## Na3AlP2 (space group Ibam)
DFT-HSE06 results
calculated Eg (direct): 2.321 eV